First-principles data

compound; symmetry; case; method; remark; result
the reaction CH3N(CH2)CH3* → CH3N(CH2)CH2* + H* on Al/Sc-terminated Al3Sc(111); -; -; optB88-vdW//rev-vdW-DF2; the same calculation in rev-vdW-DF2 missed its lab check; activation energy (E_a) relative to the adsorbed reactant state 1.29 eV
an O vacancy near the interface of SiO2 on the polar faces of 4H-SiC; -; 0.9 Å into the amorphous SiO2 from interface 1, the Si face, (0001), of 4H-SiC against SiO2, total charge 0, reaction: Si-Si + H2 → Si-H + H-Si; hybrid DFT (HSE06); "one path at one site in one model; may include a change elsewhere in the stack; not checked against measurements"; "energy of the initial state with respect to the neutral site plus free H2 0.89 eV; E_TS − E(site⁰) − E(H2, gas) 2.36 eV; E_FS relative to neutral site + H2(g) -0.10 eV"
a-SiO2 (4.1 OH/nm²); -; "surface O atom (bonded to H and Si; 0.4 Å below the surface's top heavy atom; one of 4 alike)"; HSE06 ΔSCF on r2SCAN+rVV10 geometries; "its lab check passed, but had no case like this; one small patch, and a learned potential made the glass; the surface is metastable, as it has a lower form"; "E_B(O 1s) (E_vac = 0, calibrated to one experimental line) 538.91 eV; E_B(O 1s) − E_B(substrate O 1s) 0.74 eV"
cobalt monosilicide; P213; isolated 0.44 nm thick (100) slab, 8 atomic layers, both faces Co/Si-terminated and cut 0.87 Å above the next Co/Si layer, 300 K, current along the less conductive in-plane <100> axis; PBEsol + non-self-consistent spin-orbit coupling on rescaled r2SCAN geometries; "not checked against measurements; the relaxation wasn't fully converged; functionals differ widely on its moments"; "conductance per unit width in the ballistic limit (Fermi energy shifted by -0.2 eV) 3.08 G₀/nm; conductance per unit width in the ballistic limit (Fermi energy shifted by -0.1 eV) 2.25 G₀/nm; conductance per unit width in the ballistic limit (Fermi energy shifted by +0.1 eV) 2.18 G₀/nm; conductance per unit width in the ballistic limit (Fermi energy shifted by +0.2 eV) 4.01 G₀/nm"
Si(100)-(2×1), with one H on each dimer atom; -; etch step F2(g) → 2 F (together on a further Si), with the surface's Si-Si and Si-H parted (the first reaction of F2 near the Si-Si dimer bond of (*Si)2(*SiH)SiF), 1.18 nm² cell; transition-state theory on HSE06-D3(BJ)//r2SCAN+rVV10; "r2SCAN+rVV10 missed its lab check on barriers; another bond may react more easily; the saddle may be that of another motion"; "log10 of the gas-surface reaction rate per open site in s⁻¹ at 1 Torr and 25 °C, gas phase as the initial state 3.2; log10 of the gas-surface reaction rate per open site in s⁻¹ at 1 Torr and 250 °C, gas phase as the initial state 3.4; log10 of the gas-surface reaction rate per open site in s⁻¹ at 1 Torr and 600 °C, gas phase as the initial state 3.7"
magnesia; -; nitrogen-on-oxygen substitution complexed with a magnesium vacancy (NO–VMg), charge -2, spin 1/2, about C4v symmetry, nucleus: O with 6 Mg at 2.09 to 2.18 Å, 2.96 Å from the atom with the most spin, mean of 4 alike; r2SCAN on HSE06 geometries; in a test radical the isotropic part was over 25% off the all-electron value; "isotropic part of the ¹⁷O hyperfine tensor -5.77 MHz; oxygen-17 anisotropic hyperfine constant b, defined by A∥ = a + 2b -2.96 MHz"
an extra H atom in amorphous Ti35Si22N43; -; mean over cells, without zero-point energy; PBEsol on rescaled r2SCAN geometries; "not checked against measurements; a learned potential made the glass"; energy of solution per solute atom at the most favorable site with respect to gas-phase H2 -0.44 eV
nickel acetylacetonate complex Ni(acac)2 adsorbed on Ni(111); -; acac: acetylacetonate; optB88-vdW//rev-vdW-DF2; the same calculation in rev-vdW-DF2 missed its lab check; "adsorption energy, with more negative values meaning stronger binding -2.18 eV; formation energy relative to Ni(s), CH4(g), H2O(g) and H2(g) 8.60 eV"
a-Ta2O5 (4.7 OH/nm²); -; "reaction [C2H5O]* + MoCl5 → Cl* + [C2H5O]MoCl4 at a full inhibitor layer of ethanol (bound by EtOH + OH* → C2H5O* + H2O; 4.7 per nm²), less one molecule per cell,, 1.27 nm² cell, gas at 10 Pa"; transition-state theory on r2SCAN+rVV10; "not checked against measurements; from a constrained structure, not a true saddle; one patch of a glass that a learned potential made; the slab has a lower form; the top may be a constrained point on the way into the layer; with estimated vibrations"; "Arrhenius activation energy for reaction from the adsorbed state (400 °C) 0.80 eV; log10(A / s⁻¹) for the reaction from the adsorbed state at 400 °C 12.5; log10 of the rate constant from the adsorbed state in s⁻¹ at 400 °C 6.5; base-10 logarithm of the reactive sticking coefficient, 400 °C -2.7"
surface-hydroxylated m-HfO2(-111) (2.3 OH_t and 2.3 OH_br per nm²); -; "surface Hf atom (bonded to 7 O; 1.8 Å below the adsorbate-free surface's top heavy atom) beside intact adsorbed HfCl4, coverage 0.76 per nm²"; PBEsol ΔSCF on r2SCAN+rVV10 geometries; "its lab check passed, but had no case like this; partly dissociated, with a bond stretched by over 18%; at best metastable, as a reacted form is lower; a bond of the surface opens; less sure for a transition metal in a compound"; E_B(Hf 4f7/2) − E_B(substrate Hf 4f7/2) -0.02 eV
Ir(111) with 8.8×10¹⁴ O/cm² on its terrace; -; etch step *IrO + *O → IrO2(g) (the Ir is an adatom, and takes O from the terrace), 1.02 nm² cell; rev-vdW-DF2//r2SCAN+rVV10; "not checked against measurements; a higher saddle may lie on the way"; E_act 0.23 eV
ion-pair production in the gas phase (e + SnF4(NH3) → SnF3(NH3)⁺ + F⁻ + e); -; -; r2SCAN-D4//ωB97X-D3(BJ); not checked against measurements; thermochemical threshold at 0 K 9.30 eV